1. LiNbCoAl (F$\bar{4}$3m): GGA-PBEsol shear modulus (Hill average) 100.3 GPa, Young's modulus (Hill average) 247.6 GPa, elastic constant C11 263.3 GPa, elastic constant C12 101.1 GPa, elastic constant C44 115.6 GPa, Poisson's ratio (Hill average) 0.234
2. ZrIrSn (P$\bar{6}$2c), Mn$_\text{Ir}$ center (10-fold site), 1-in-12 replacement: SCAN+rVV10 density of states within about 0.4 eV of the Fermi level 0.391 states/eV per atom